Crystal	Space group	System	Method	Shortest N–Zr interatomic distance [Å]	Radial force constant of the shortest N–Zr pair [eV/Å²]	Separation of nitrogen from its 2nd nearest neighbouring zirconium atom [Å]	N–Zr stretching force constant for the 2nd nearest Zr atom [eV/Å²]	3rd shortest N–Zr interatomic distance [Å]	Spring constant for stretching between nitrogen and the 3rd closest zirconium atom [eV/Å²]
monoclinic ZrO2	P21/c	N on O's site, threefold O site, charge -1	DFT-r2SCAN	2.00	11.4	2.02	9.6	2.10	6.0